Calculated properties

ScB3N4 [P-43m] by DFT-HSE06 → Poisson's ratio (Hill average) 0.367, longitudinal speed of sound in a polycrystal 10.46 km/s, transverse speed of sound in a polycrystal 4.795 km/s, elastic Debye temperature 813.2 K
Cs2KInF6 [Fm-3m], cell parameters taken from Cs2KNiF6 by DFT-PBEsol → Poisson's ratio (Hill average) 0.340, longitudinal speed of sound in a polycrystal 4.386 km/s, transverse speed of sound in a polycrystal 2.162 km/s, elastic Debye temperature 278.8 K
Y3Fe2Au [P4/mmm] by DFT-PBEsol → Poisson's ratio (Hill average) 0.312, longitudinal speed of sound in a polycrystal 3.454 km/s, transverse speed of sound in a polycrystal 1.805 km/s, elastic Debye temperature 220.1 K
Rb2NbBr6 [Fm-3m] by DFT-r2SCAN → Poisson's ratio (Hill average) 0.281, longitudinal speed of sound in a polycrystal 2.403 km/s, transverse speed of sound in a polycrystal 1.326 km/s, elastic Debye temperature 137.0 K
MgNbRuAl [F-43m] by DFT-r2SCAN → Poisson's ratio (Hill average) 0.303, longitudinal speed of sound in a polycrystal 6.358 km/s, transverse speed of sound in a polycrystal 3.382 km/s, elastic Debye temperature 451.7 K
ZrBi [P213] by DFT-PBEsol → Poisson's ratio (Hill average) 0.281, longitudinal speed of sound in a polycrystal 4.039 km/s, transverse speed of sound in a polycrystal 2.230 km/s, elastic Debye temperature 257.3 K
Ag2Se [Pn-3m] by DFT-HSE06 → Poisson's ratio (Hill average) 0.484, longitudinal speed of sound in a polycrystal 2.659 km/s, transverse speed of sound in a polycrystal 0.468 km/s, elastic Debye temperature 50.81 K [experiment: Ag2Se (P212121): Debye temperature = 141 K (298 K)]
CsCrTe2 [R3m] by DFT-PBEsol → Poisson's ratio (Hill average) 0.257, longitudinal speed of sound in a polycrystal 3.304 km/s, transverse speed of sound in a polycrystal 1.889 km/s, elastic Debye temperature 198.8 K
CoPt [Pmma], at 20 GPa by DFT-PBEsol → Poisson's ratio (Hill average) 0.347, longitudinal speed of sound in a polycrystal 5.381 km/s, transverse speed of sound in a polycrystal 2.604 km/s, elastic Debye temperature 379.3 K
Ti7AlN2 [Fm-3m] by DFT-r2SCAN → Poisson's ratio (Hill average) 0.305, longitudinal speed of sound in a polycrystal 7.743 km/s, transverse speed of sound in a polycrystal 4.098 km/s, elastic Debye temperature 563.6 K
zinc-blende manganese mononitride [F-43m] by DFT-r2SCAN → Poisson's ratio (Hill average) 0.414, longitudinal speed of sound in a polycrystal 7.732 km/s, transverse speed of sound in a polycrystal 2.963 km/s, elastic Debye temperature 473.0 K
Cr3Fe [Pm-3n] by DFT-PBEsol (remark: doubtful) → Poisson's ratio (Hill average) 0.293, longitudinal speed of sound in a polycrystal 7.658 km/s, transverse speed of sound in a polycrystal 4.145 km/s, elastic Debye temperature 621.2 K